Calculated properties

Cu1 Ir4 La2 Si3 in P-4m2 | DFT (r2SCAN) | electronic density of states near the Fermi level (within about 0.4 eV) 0.483 states/eV per atom